ClF3 adsorbed on Si0.5Ge0.5(100) with OH on the Si and H on the Ge of each dimer, on alternate sides of the row, coverage 0.82 per nm², reacted: split into Cl (on Si) and 3 × F (on Si), 3 Cl-F bonds opened; RPBE-D3//r2SCAN+rVV10 (remark: not checked against measurements; one random arrangement of the alloy; other products may be lower); reactive adsorption energy from the gas (negative if exothermic) -10.39 eV
bare W(110) slab, reaction AlEt3 → C6H14Al* + H* (by C-H scission; AlEt3 = triethylaluminium), 1.13 nm² of surface per supercell; r2SCAN+rVV10; Bader charge of the reacting W atom at the transition state 0.11 e; Bader charge of the reacting C atom at the transition state -0.84 e; Bader charge of the reacting H atom at the transition state -0.27 e
Li8Pb3 (#166), r2SCAN-relaxed structure; LAK + Boltzmann transport with a constant mean free path (remark: the same calculation in r2SCAN missed its lab check; so anisotropic that a polycrystal's value can lie far from the mean); ordinary weak-field Hall coefficient at 295 K (negative if electron-like) (field along a) 0.384 ×10⁻¹⁰ m³/C; ordinary weak-field Hall coefficient at 295 K (negative if electron-like) (field along c) 5.09 ×10⁻¹⁰ m³/C; ordinary weak-field Hall coefficient at 295 K (negative if electron-like) (averaged over directions) 1.95 ×10⁻¹⁰ m³/C
amorphous phase of In-Ga-Zn-O with 3:1:1 cation stoichiometry, O atom (neighbours In at 2.07 Å (which has 5 O), In at 2.11 Å (5 O), In at 2.12 Å (5 O)), no defects, quench #2; LAK ΔSCF on r2SCAN geometries (remark: not checked against measurements; a learned potential made the glass); core-level O 1s binding-energy shift (relative to its element's mean in the defect-free film) -0.42 eV
GaInO4Zn (#10), Fe_{Ga} center, cation-ordered structure, lowest-energy configuration for each charge state; r2SCAN meta-GGA (remark: the supercell may bias an open shell's anisotropy; not checked against measurements); lowest principal value of the elastic dipole (positive if it expands the crystal) (charge 0) 1.0 eV; middle principal value of the elastic dipole (positive if it expands the crystal) (charge 0) 1.7 eV; highest principal value of the elastic dipole (positive if it expands the crystal) (charge 0) 1.9 eV
reaction cyclo[C(CH3)(NCH3)N(CH3)Si]* → SiN(C(CH3)(NCH3))(CH3)* on Ru(10-11); harmonic transition-state theory on r2SCAN+rVV10//rev-vdW-DF2 (remark: the same calculation in rev-vdW-DF2 missed its lab check on barriers; a pose with a barely broken bond is lower; DFT didn't follow the whole path); log10 of the forward rate constant in s⁻¹ (200 °C) 7.0; log10 of the forward rate constant in s⁻¹ (300 °C) 8.0; log10 of the forward rate constant in s⁻¹ (400 °C) 8.6
wurtzite GaN with Zn on 25% of the cation sites and W on 8.33% of the cation sites, stress-free, one quasi-random Ga32Zn12W4N48 cell; r2SCAN+rVV10 (remark: not checked against measurements; the gap is narrow, which makes responses unsure); longitudinal sound speed along c at open circuit 7.05 km/s
wurtzite GaN containing 16.7 at.% lanthanum relative to total cations, (0001) film, equibiaxial strain -3%, one SQS realization (Ga40La8N48), single polarization domain; r2SCAN meta-GGA (remark: the same calculation in r2SCAN+rVV10 missed its lab check); piezoelectric constant d33,f of a clamped film (along its normal) 1.29 pm/V
amorphous silicon oxycarbide with 9% C and no H (modelled as Si42C10O64), one CO2 molecule, at one cell's bottleneck, in a ring of 7 Si and 7 O atoms, centred 2.27 Å from the nearest atom of the undisturbed glass, closest contact C to O 2.43 Å, at the transition state; r2SCAN+rVV10 (remark: the glass is a bond-switching model; for the intact gas, which may also react with the glass); harmonic wavenumber of the guest with the glass held still (highest mode) 2410 cm-1; harmonic wavenumber of the guest with the glass held still (2nd highest mode) 1350 cm-1; harmonic wavenumber of the guest with the glass held still (3rd highest mode) 640 cm-1; harmonic wavenumber of the guest with the glass held still (4th highest mode) 620 cm-1; harmonic wavenumber of the guest with the glass held still (5th highest mode) 280 cm-1; harmonic wavenumber of the guest with the glass held still (6th highest mode) 230 cm-1
clean, step-free C40 NbSi2(10-11) surface terminated by Si, cut with its top layer 0.50 Å above the next (Nb/Si) layer, primitive surface cell; PBEsol + Boltzmann transport (remark: the same calculation in r2SCAN missed its lab check on pure metals); diffuseness 1 - p of electron scattering (share of drift momentum lost, 0 if specular) 0.540; added resistivity times thickness per surface of a thick film (averaged over current directions) 21.59 μΩ cm nm; added resistivity times thickness per surface of a thick film (current along [1-210]) 17.52 μΩ cm nm; added resistivity times thickness per surface of a thick film (current along [10-1-2]) 25.68 μΩ cm nm; diffuseness 1 - p of electron scattering (share of drift momentum lost, 0 if specular) (before relaxation) 0.533; added resistivity times thickness per surface of a thick film (if it were fully diffuse) 39.99 μΩ cm nm
amorphous Ga2O3 (a-Ga2O3), O atom (bonded to 3 Ga; 2.88 Å from the defect) at interstitial H (charge -1; as H on metal; nearest metals Ga at 1.5 Å, Ga at 3.0 Å, Ga at 3.1 Å, Ga at 3.1 Å and Ga at 3.2 Å); r2SCAN meta-GGA (remark: such values missed their lab check; a learned potential made the glass; usually not the lowest form at this charge); quadrupole coupling C_Q of ¹⁷O 6.64 MHz; field-gradient asymmetry η 0.13
gas-phase negative ion formation via e⁻ + GeF2Cl2 → GeF2Cl⁻ + Cl; PBE0-D3(BJ)//ωB97X-D3(BJ) (remark: not checked against measurements); thermochemical threshold energy at 0 K 0.16 eV
orthorhombic antipolar ZrO2 (space group No. 61, Pbca) containing silicon on 6.25% of its cation sites, -3% biaxial strain relative to the polar phase's (001) plane, lowest-energy orientation for this phase, one Zr30Si2O64 SQS cell; r2SCAN+rVV10 (remark: not checked against measurements); shortest edge of the pseudocubic cell 4.897 Å; middle edge of the pseudocubic cell 5.147 Å; longest edge of the pseudocubic cell 5.245 Å
bare Pt(111) slab, reaction Hf(MeCp)2Me2 → Hf(MeCp)Me2* + MeCp* (Hf(MeCp)2Me2 = dimethylbis(methylcyclopentadienyl)hafnium), in-plane cell area 1.07 nm², pressure of the gas 10 Pa; transition-state theory on optB88-vdW//r2SCAN+rVV10 (remark: r2SCAN+rVV10 missed its lab check on sticking probabilities; a higher saddle may lie on the way; a lower, reacted state exists; crowded by its periodic images; its electronic state is in doubt; the saddle may be that of another motion); Arrhenius activation energy of the reaction from the adsorbed state (250 °C) 0.08 eV; log10 of the rate constant of the reaction from the adsorbed state in s⁻¹ (250 °C) 11.7; log10 of the reverse rate constant in s⁻¹ (250 °C) -1.5; log10 of the reaction probability per collision (250 °C) 0.0
seventh intermediate in the aqueous oxidation of the Si-Sn bond of SiF3-SnH3 (a cluster model of SiGeSn) by HO2⁻, 3 further explicit waters, etchant at 1 mol/L, multistep oxidation; at this point: adduct; ωB97M-V/SMD//B3LYP-D4; Si-Sn Wiberg bond order (bond to the leaving group) 0.83; intrinsic atomic orbital charge on the central Si 1.62 e; intrinsic atomic orbital charge on the leaving Sn 0.36 e; Si-O Wiberg bond order (new bond) 0.57
Mo(110) (clean surface), C atom (in C4H12NSi; bonded to 3 H and Si; C-Si 1.90 Å) of reacted SiMe3(NMe2) (split into C4H12NSi (on Mo) and CH3 (on Mo)), adsorbed at a surface density of 0.89 × 10¹⁴ per cm²; r2SCAN+rVV10 (remark: other products may be lower); shortest bond length C-H 1.09 Å; longest bond length C-H 1.10 Å; height above the adsorbate-free surface's top heavy atom 3.7 Å